Calculated properties

Pd4AuIn(100) (space group C2/m), slab thickness = 4.2 Å / vdW-DF-C09 / N(E) within ~0.2 eV of EF: 0.697 states/eV per atom
Y2PtSi(001) (space group P21/m), slab thickness = 14.6 Å / r²SCAN / N(E) within ~0.2 eV of EF: 0.323 states/eV per atom
Ti3W2Zn (space group P4/mmm) / WC / N(E) within ~0.2 eV of EF: 1.191 states/eV per atom
ZrAl2Si (space group I4/mmm) / r²SCAN / N(E) within ~0.2 eV of EF: 0.390 states/eV per atom / ⟨vF⟩: 5.508 10⁵ m/s